How well do first-principles methods describe UNi2In (Fm-3m)?

### Band gap
| source | value | notes |
|---|---|---|
| HSE12s | 0.00 eV | calculated |
| r2SCAN | 0.00 eV | calculated |
| HISS | 0.00 eV | calculated |
| r²SCAN+rVV10 | 0.00 eV | calculated |
| BEEF-vdW | 0.00 eV | calculated |
| HSE12 | 0.00 eV | calculated |
| LDA | 0.00 eV | calculated |
| LDA+SOC | 0.00 eV | calculated |
| PBEsol+SOC | 0.00 eV | calculated |
| r²SCAN+SOC | 0.00 eV | calculated |
| MS0 | 0.00 eV | calculated |
| HSE06 | 0.00 eV | calculated |
| PBEsol | 0.00 eV | calculated |
| experiment | 0 eV | MnCu2Al type, a metal, no gap |